Calculated properties

Compound, Symmetry, Case, Functional, Remark, Result, experiment
CoNiCu, P3m1, -, PBE, -, lattice constant a 2.504 Å; lattice constant c 6.207 Å, -
GaFe3Ti2, "P6_3/mmc, #194", -, PBE, doubtful, lattice constant a 4.830 Å; lattice constant c 7.881 Å; density 6.946 g/cm³; mean distance to the nearest neighbour 2.504 Å; mean distance from Fe to its 12 nearest neighbours 2.623 Å, -
C2As2Te, "P-3m1, #164", "point defect I_Te, 1 of 7 replaced", r2SCAN+D3(BJ), -, lattice constant a 3.160 Å; lattice constant c 9.492 Å; mean distance from the doped site to its 2 nearest neighbours 2.413 Å; change in volume per atom 0.497 %, -
Al2Au2Pr, "P4/nmm, #129", -, PBEsol, -, lattice constant a 4.370 Å; lattice constant c 10.38 Å; density 9.867 g/cm³; mean distance to the nearest neighbour 2.685 Å; shortest distance between two atoms 2.479 Å, -
Cu2NbTi, "P2/m, #10", -, PBEsol, -, lattice constant a 4.786 Å; lattice constant b 2.652 Å; lattice constant c 8.840 Å; density 7.927 g/cm³; mean distance to the nearest neighbour 2.642 Å; β of the conventional cell 90.11 °, -
Sb2S3, "C2/m, #12", -, PBE+D3(BJ), -, lattice constant a 14.01 Å; lattice constant b 3.796 Å; lattice constant c 9.005 Å; density 4.735 g/cm³; mean distance to the nearest neighbour 2.514 Å; β of the conventional cell 95.67 °, "Sb2S3 (orthorhombic, Pnma): density 4.64 g/cm³"
GeSi2, P3m1, "P substituting for Si (site 1 of 8), 1 in 32", PBEsol, -, lattice constant a 3.895 Å; lattice constant c 19.01 Å; mean distance from the doped site to its 4 nearest neighbours 2.390 Å; change in volume per atom -0.300 %, -
ordered Ge0.75Si0.25, "R-3m, #166", "point defect B_Si, 1 of 8 replaced", PBE, -, lattice constant a 3.981 Å; lattice constant c 39.11 Å; mean distance from the doped site to its 4 nearest neighbours 2.167 Å; change in volume per atom -2.656 %, -
Ga3PAsSb, "P3m1, #156", "point defect Cd_Ga (next to 1 As and 3 P), 1 of 12 replaced", PBE, -, lattice constant a 4.115 Å; lattice constant c 10.24 Å; mean distance from the doped site to its 4 nearest neighbours 2.591 Å; change in volume per atom 0.926 %, -
Be24HfMn, C2/m, -, PBE, -, lattice constant a 8.424 Å; lattice constant b 7.322 Å; lattice constant c 8.363 Å; β of the conventional cell 119.6 °, -
calcite-type FeBO3, -, "point defect Mg_Fe, 1 of 8 replaced", PBE, -, lattice constant a 4.655 Å; lattice constant c 14.67 Å; mean distance from the doped site to its 6 nearest neighbours 2.125 Å; change in volume per atom -0.034 %, -
GaIn3As2Sb2, "Pm, #6", -, PBEsol, -, lattice constant a 6.200 Å; lattice constant b 5.575 Å; lattice constant c 6.249 Å, -
ordered Si2.5Ge0.5N4, "Cc, #9", "point defect Ga_Si (site 2 of 5), 1 of 10 replaced", r²SCAN, -, lattice constant a 7.857 Å; lattice constant b 13.73 Å; lattice constant c 5.699 Å; mean distance from the doped site to its 4 nearest neighbours 1.876 Å; change in volume per atom 2.359 %, -
SnTaTe2Se2, -, ultrathin sheet, PBE, -, lattice constant a 3.414 Å; lattice constant b 7.330 Å; mean distance to the nearest neighbour 2.715 Å; height between the outermost atoms 3.851 Å; mean distance from Sn to its 6 nearest neighbours 3.108 Å, -
anatase TiO2, -, "point defect F_O, doped at 1 in 20, biaxially strained by +2.4% in the (001) plane", PBE, -, lattice constant a 3.894 Å; lattice constant c 9.414 Å; mean distance from the doped site to its 3 nearest neighbours 2.154 Å; change in volume per atom 0.289 %, -
ordered Si0.5Ge0.5, "P-3m1, #164", "point defect Al_Si (next to 4 Si), 1 of 16 replaced", r²SCAN, -, lattice constant a 3.912 Å; lattice constant c 12.98 Å; mean distance from the doped site to its 4 nearest neighbours 2.433 Å; change in volume per atom 0.744 %, -